{"compound": "OCCH2CC(O)O(a) → CCH2CC(O)O(a) + O(a) on the Ir(100) facet", "method": "r2SCAN+rVV10//rev-vdW-DF2", "remark": "the same calculation in rev-vdW-DF2 missed its lab check", "activation energy from the adsorbed reactant [eV]": 1.02}
{"compound": "decomposition of adsorbed RhCl(CO)2 to adsorbed RhCl(CO) and adsorbed CO on Rh(111) with 15.9 preadsorbed Zn atoms per nm²", "system": "1.01 nm² cell", "method": "r2SCAN+rVV10//rev-vdW-DF2", "remark": "the same calculation in rev-vdW-DF2 missed its lab check on clean surfaces' barriers; it may split as it lands; the slab's lower magnetic state isn't used", "activation energy from the adsorbed reactant [eV]": 0.88}
{"compound": "dissociation of adsorbed CH3OH into adsorbed CH3O and H on Cl-precovered Mo(110) (5.3 Cl atoms per nm²)", "system": "1.12 nm² cell", "method": "rev-vdW-DF2", "remark": "this method missed its lab check on clean surfaces' barriers; the layer rearranges into a higher form than its reference, and a lower one may exist", "activation energy from the adsorbed reactant [eV]": 0.48, "reverse barrier height, E_b,rev, from products at infinite separation on the surface [eV]": 1.69, "transition-state energy relative to that on the clean surface, both referenced to the gas phase [eV]": 0.41}
{"compound": "dissociation of adsorbed SiClN(CH3)2 into adsorbed N(CH3)2 and SiCl on the (110) surface of tetragonal MoSi2, Mo/Si-terminated", "method": "r2SCAN+rVV10//rev-vdW-DF2", "remark": "the same calculation in rev-vdW-DF2 missed its lab check", "activation energy from the adsorbed reactant [eV]": 0.98}
{"compound": "the reaction HCOOH* → COOH* + H* on Ru(0001) precovered with 1.9 (Cp) per nm²", "system": "1.59 nm² cell", "method": "r2SCAN+rVV10//rev-vdW-DF2", "remark": "the same calculation in rev-vdW-DF2 missed its lab check on clean surfaces' barriers; the top lies below the separated reactants or products", "activation energy from the adsorbed reactant [eV]": -0.02, "reverse barrier height, E_b,rev, from products at infinite separation on the surface [eV]": 1.01}
{"compound": "decomposition of SiCl3I* into SiCl3* and I* over Ni/Si-terminated NiSi(010) (lattice constants ordered b < a < c)", "method": "r2SCAN+rVV10//rev-vdW-DF2", "remark": "the same calculation in rev-vdW-DF2 missed its lab check", "activation energy from the adsorbed reactant [eV]": 0.32, "E_TS relative to the gas-phase reactant [eV]": -0.36}
{"compound": "the reaction CoH(PF3)3* → CoH(PF3)2* + PF3* on Co/Si-terminated CoSi2(110)", "method": "optB88-vdW//rev-vdW-DF2", "remark": "the same calculation in rev-vdW-DF2 missed its lab check", "activation energy from the adsorbed reactant [eV]": 0.73}
{"compound": "cleavage of chlorine from surface-bound AlCl2I, with AlClI and Cl both staying adsorbed, on NiAl(100) terminated by aluminum", "method": "rev-vdW-DF2", "remark": "this method missed its lab check", "activation energy from the adsorbed reactant [eV]": 0.28, "E_TS relative to the gas-phase reactant [eV]": -2.63}
{"compound": "reaction AlH3(N(CH3)3)* → AlH2(N(CH3)3)* + H* on Al/Sc-terminated Al3Sc(111) precovered with 5.2 I per nm²", "system": "1.16 nm² cell", "method": "r2SCAN+rVV10//rev-vdW-DF2", "remark": "the same calculation in rev-vdW-DF2 missed its lab check on clean surfaces' barriers; the layer rearranges into a higher form than its reference, and a lower one may exist", "activation energy from the adsorbed reactant [eV]": 0.15}
{"compound": "the reaction ScBr3* → ScBr2* + Br* on Sc/Si-terminated ScSi(010) (axes c < a < b)", "method": "RPBE//rev-vdW-DF2", "activation energy from the adsorbed reactant [eV]": 0.61, "E_TS relative to the gas-phase reactant [eV]": -2.23}